DFT results

V6GeP (Pm-3) by r²SCAN => states at the Fermi level 0.95 per eV per atom
Nb4MoSb4 (I4/m) by r²SCAN => states at the Fermi level 0.43 per eV per atom
AcOsSi2 (P21/m) by r²SCAN => states at the Fermi level 0.39 per eV per atom
ScMoCr4 (F-43m) by r²SCAN => states at the Fermi level 0.58 per eV per atom
NiIrVS4 (Imma) by r²SCAN => states at the Fermi level 0.53 per eV per atom
CaAuIn4 (Pmma) by r²SCAN => states at the Fermi level 0.39 per eV per atom
SrPd2SnBi (P4/nmm) by r²SCAN => states at the Fermi level 0.51 per eV per atom
ScCo5P2 (Immm) by r²SCAN => states at the Fermi level 0.54 per eV per atom
GdZrAu2Ga2 (P-6m2) by r²SCAN => states at the Fermi level 0.42 per eV per atom
Ti8PdAu3 (P4/mmm) by r²SCAN => states at the Fermi level 0.53 per eV per atom
ZrCo4Si2 (P42/mnm) by r²SCAN => states at the Fermi level 0.71 per eV per atom
Ta3MoMn8 (P3m1) by r²SCAN => states at the Fermi level 0.67 per eV per atom
Ni5Ga3 (Pbam) by r²SCAN => states at the Fermi level 0.53 per eV per atom
Ag3RhF8 (C222) by r²SCAN => states at the Fermi level 0.25 per eV per atom
LaAgAuGe2 (I-4m2) by r²SCAN => states at the Fermi level 0.26 per eV per atom
Ni3Bi2Se2 (R-3m) by r²SCAN => states at the Fermi level 0.44 per eV per atom